## elementary step AlHI2* → AlHI* + I* at the Al/Sc-terminated (111) surface of Al3Sc
rev-vdW-DF2 results
r(Al···I) of the scissile bond in the transition structure: 3.00 Å
absolute value of the transition-state imaginary frequency, frozen slab: 23 cm^-1
q_Bader(ads) at the TS: -0.82 e
ZPE(TS) − ZPE(reactant state): -0.01 eV

## elementary step AlHI* + * → AlH* + I* on θ-CuAl2(001) with Al termination
rev-vdW-DF2 results
r(Al···I) of the scissile bond in the transition structure: 3.70 Å
absolute value of the transition-state imaginary frequency, frozen slab: 9 cm^-1
q_Bader(ads) at the TS: -0.86 e
ZPE(TS) − ZPE(reactant state): -0.02 eV

## AlBr2I* dissociation to AlBr2* + I* on the (110) face of the γ phase of TiAl, Al-terminated
rev-vdW-DF2 results
remark: the saddle is mainly another motion than the bond's breaking
r(Al···I) of the scissile bond in the transition structure: 2.82 Å
absolute value of the transition-state imaginary frequency, frozen slab: 17 cm^-1
q_Bader(ads) at the TS: -1.22 e
ZPE(TS) − ZPE(reactant state): 0.00 eV

## AlHI* → AlH* + I* on Mo(110)
rev-vdW-DF2 results
r(Al···I) of the scissile bond in the transition structure: 3.50 Å
absolute value of the transition-state imaginary frequency, frozen slab: 53 cm^-1
q_Bader(ads) at the TS: -0.25 e
ZPE(TS) − ZPE(reactant state): 0.00 eV

## elementary step Al(CH2CHCH2)I* → Al(CH2CHCH2)* + I* at the Al/Rh-terminated (110) surface of RhAl
rev-vdW-DF2 results
remark: DFT didn't follow the whole path
r(Al···I) of the scissile bond in the transition structure: 2.95 Å
absolute value of the transition-state imaginary frequency, frozen slab: 24 cm^-1
q_Bader(ads) at the TS: 0.67 e
ZPE(TS) − ZPE(reactant state): -0.02 eV